Computed values

transition-state theory on r²SCAN+rVV10 predicts that the reaction SiH3Cl(g) → SiH2Cl* + H* (dissociative adsorption; SiH2Cl goes to the Ge atom and H to the Si atom) at neighbouring atoms of two dimers in one row (bare Si and bare Ge) on clean Si(001)-2×1 (2.36 nm² cell) (remark: this method missed its lab check on barriers; a state with two lone dangling bonds may have a lower, spin-polarized form) has a log10(k/s⁻¹) from the adsorbed state at 800 °C of 9.7 and a log10(k/s⁻¹) from the adsorbed state at 1000 °C of 10.0.
HSE06-D3(BJ)//r²SCAN+rVV10 predicts that the reaction [C6H6N]* + MoOF4 → F* + [C6H6N]MoOF3 at a full inhibitor layer of aniline (bound by aniline + OH* → C6H6N* + H2O; 4.5 per nm²), less one molecule per cell, on amorphous Al2O3 surface bearing 7.2 OH groups per nm² (A = 1.11 nm² per cell) (remark: not checked against measurements; from a constrained structure, not a true saddle; its electronic state is in doubt; one patch of a glass that a learned potential made; the slab has a lower form) has a transition-state energy relative to the adsorbed state of 1.03 eV.
optB86b-vdW predicts that a 4-layer stack of H-MoTe2 in AbA BaB AbA BaB stacking (sites labeled bottom to top, uppercase for anions and lowercase for cations) (remark: not checked against measurements) has an avg. ESP at layer 2 atoms minus avg. ESP at layer 1 atoms (bottom-up numbering) of 9.0 mV, an avg. ESP at layer 3 atoms minus avg. ESP at layer 2 atoms (bottom-up numbering) of 0.0 mV and an avg. ESP at layer 4 atoms minus avg. ESP at layer 3 atoms (bottom-up numbering) of -9.0 mV.
HSE06 predicts that the V_O–Li_Mg complex in rock-salt magnesium monoxide (lowest formation energy configuration for each q) (remark: not checked against measurements) has a trap level Et − Ev (0/-1) of 4.45 eV, a pressure coefficient of the energy separation from the VBM up to the (0/-1) level of 10 meV/GPa and a d[EC − ε(0/-1)]/dP of 55 meV/GPa.
r²SCAN with HSE06 band edges predicts that the point defect O_i in alpha-aluminium trifluoride (remark: a lower state may be missing) has a most positive thermodynamically stable charge state of 1 e.
HSE06 predicts that the point defect N_i in monoclinic hafnium(IV) oxide in P21/c (total magnetic moment 1 μB for q = 0 and 0 μB for q = -1) has a ΔQ (0/-1) of 3.91 amu^½ Å and a largest atomic displacement between the 0 and -1 charge states of 0.37 Å.
r²SCAN-D4//ωB97X-D3(BJ) gives the reactant complex of the gas-phase reaction Ru(C2H5)Cp(CO) + SiH3NHSiH3 → RuH(N(SiH3)2)(C2H5)Cp(CO) (singlet; second reactant: a molecular model of an imide bridge; surface modeled: silicon nitride) (remark: not checked against measurements) a relative enthalpy ΔH at 298 K (isolated reactants taken as zero) of -32.7 kJ/mol.
RPBE//rev-vdW-DF2 predicts that the reaction Co(CO)2(NO)* → Co(CO)(NO)* + CO* on Co/Si-terminated CoSi(100) (remark: this method puts whole depositions too far uphill) has an energy of reaction with all species adsorbed separately of -0.57 eV.
rev-vdW-DF2//r²SCAN+rVV10 predicts that the etch reaction CuO(s) + 2 Hhfac(g) → Cu(hfac)2(g) + H2O(g) of CuO(s) in P21/c (remark: only r2SCAN+rVV10 has a lab check's verdict; r2SCAN+rVV10 distorts this crystal's cell) has an overall reaction energy per atom removed of -0.02 eV.
PBE0-D3(BJ)/SMD//B3LYP-D4 with no outer waters predicts that the aqueous equilibrium [TiO(H2O)5]²⁺ + C6H8O7 ⇌ [Ti(C6H7O7)(OH)(H2O)3]²⁺ + 2 H2O (ligand, in any protonation state: citrate) (remark: not checked against measurements, and ωB97M-V/SMD's mean absolute error on binding constants is 8.1 log units) has a log10 equilibrium constant (25 °C) of 2.2.
PBEsol on r²SCAN geometries gives the superlattice intrinsic stacking fault on (111) in TiAl in P4/mmm (with a shift of 1/6[11-2], under 3% compressive strain along the plane's normal, counting the work against that constant stress) (remark: the same calculation in r2SCAN missed its lab check) a fault energy per unit area of 133 mJ/m².
ωB97M-V/SMD//B3LYP-D4 with 12 explicit outer waters predicts that the aqueous equilibrium [WO4]²⁻ + C2H2O4 ⇌ [WO2(C2O4)(OH)2]²⁻ (ligand, in any protonation state: oxalate) (remark: not checked against measurements, and ωB97M-V/SMD's mean absolute error on binding constants is 1.8 log units) has a log10 equilibrium constant (25 °C) of 12.6 and a standard Gibbs free energy of reaction at 25 °C of -72.1 kJ/mol.
r²SCAN+rVV10 predicts that tetrakis(dimethylamido)hafnium adsorbed on a full inhibitor layer of pivalic acid (bound by tBuCOOH + OH* → C5H9O2* + H2O; 2.8 per nm²), less one molecule per cell, on amorphous SiO2 surface bearing 4.1 OH groups per nm² (A = 1.45 nm² per cell) (remark: not checked against measurements; one patch of a glass that a learned potential made; the slab has a lower form) has an adsorption energy of the intact molecule, negative when bound of -0.95 eV.
LAK on r²SCAN geometries predicts that an O atom (neighbours Ga at 1.82 Å (which has 3 O), In at 2.10 Å (6 O), In at 2.28 Å (5 O); 3.13 Å from the defect) at an O vacancy (charge +1; the missing O was bonded to 2 In and 1 Ga; nearest metals Ga at 1.6 Å, In at 2.5 Å, In at 2.6 Å, Zn at 2.9 Å and Ga at 2.9 Å) in amorphous indium gallium zinc oxide with an atomic ratio of In:Ga:Zn = 2:3:1 (remark: not checked against measurements; a learned potential made the glass; this form is never the stable one in HSE06) has a ¹⁷O a_iso of -61.3 MHz, a smallest-magnitude principal component of the oxygen-17 hyperfine interaction of -47.7 MHz, a ¹⁷O hyperfine principal value (intermediate in magnitude) of -48.6 MHz and a principal ¹⁷O HFCC (largest in magnitude) of -87.6 MHz.
HSE06 predicts that an O vacancy with 2 added F near the a-SiO2/a-InGaZnO4 interface (model 2) (a-SiO2 side of interface 2, d = 0.5 Å) (remark: one site in one model; includes a wider rearrangement of the stack; not checked against measurements) has a total binding energy with respect to 2 isolated F atoms (positive = stable), with the charge state held at 0 of 10.04 eV, a total detachment energy of 2 F to free atoms, Fermi level at the valence band edge of amorphous InGaZnO4 of 4.84 eV, a total energy gain from adding 2 free F atoms, with the Fermi level in the middle of the gap of amorphous InGaZnO4 of 7.46 eV and an E_bind(2 F) referenced to free atoms, positive for binding, at EF = EC of a-InGaZnO4 of 10.04 eV.
DD-RSH-CAM predicts that K on Zn's site in ZnInGaO4 in R3m (remark: a lower state may be missing; this method missed its lab check on levels) has a free-to-bound emission linewidth at 300 K (electron capture in charge state 0) of 0.68 eV.
RPBE//rev-vdW-DF2 gives SiBr2Cl adsorbed on Si-terminated ZrSi2(021) (axes c < a < b) (remark: the same calculation in rev-vdW-DF2 missed its lab check) a formation energy (gas-phase reference states: HCl, SiH4, HBr, H2) of -2.34 eV.
r²SCAN with HSE06 band edges gives the point defect Ni_Sc in ordered Sc0.125Al0.875N in Cm (chemically ordered alloy) (remark: less sure for a partly filled d or f shell; the carriers may be the host's own; a charge may not be stable; the host's gap may be too narrow; this method missed its lab check) a trap level Et − Ev (+2/+1) of 0.38 eV and a trap depth Ec − Et (+2/+1) of 4.97 eV.
CCSD(T)//ωB97X-D3(BJ) gives the gas-phase dissociative electron attachment e⁻ + MeNHNH2 → CH3NHNH⁻ + H (parent molecule: methylhydrazine) (remark: not checked against measurements) a 0 K thermochemical threshold energy of 3.49 eV.
scalar-relativistic CCSD(T) gives the Xe–Hf pair (neutral atoms, isolated) (lowest electronic state found, unrestricted calculation) (remark: unlike r2SCAN's) an excess of α over β electrons at an interatomic distance of 1.3 Å of 0.00, an excess of α over β electrons at an interatomic distance of 1.4 Å of 2, an excess of α over β electrons at an interatomic distance of 1.5 Å of 2 and an excess of α over β electrons at an interatomic distance of 1.6 Å of 2.
r²SCAN + spin-orbit coupling + Boltzmann transport with a constant mean free path predicts that Cu4La3P4O2 in I4/mmm (DFT-r2SCAN optimised crystal structure) (remark: the same calculation in r2SCAN missed its lab check; may not be converged; so anisotropic that a polycrystal's value can lie far from the mean) has an apparent carrier concentration from the magnitude of the mean Hall coefficient at 295 K of 0.585 ×10²² cm⁻³ and a μH/λ at 295 K (mean free path λ in nm) of 3.18 cm² V⁻¹ s⁻¹.
RPBE//rev-vdW-DF2 predicts that CH3F adsorbed on Al/Rh-terminated RhAl(110) (remark: the same calculation in rev-vdW-DF2 missed its lab check) has an E_ads (negative if bound) of 0.12 eV and an energy of formation from CH4(g), HF(g) and H2(g) of 1.33 eV.
detailed balance with unit sticking on RPBE//rev-vdW-DF2 predicts that SiF2 on the (211) surface of iridium (remark: the same calculation in rev-vdW-DF2 missed its lab check on binding energies) has a log₁₀ of the desorption rate coefficient in s⁻¹ at 200 °C of -12.8, a log₁₀ of the desorption rate coefficient in s⁻¹ at 300 °C of -7.6 and a log₁₀ of the desorption rate coefficient in s⁻¹ at 400 °C of -4.1.
r²SCAN-D4/SMD//B3LYP-D4 predicts that the aqueous cleavage of the B-F bond of [B(OH)F2-F]⁻ by water (helped by HF) (3 further explicit waters, etchant at 1 mol/L, dissociative path) (remark: this method missed its lab check; the change with temperature is unreliable; rough, as its top isn't a saddle) has a log10 of the Eyring rate constant per bond (s⁻¹) at 80 °C and 1 M etchant of 0.2.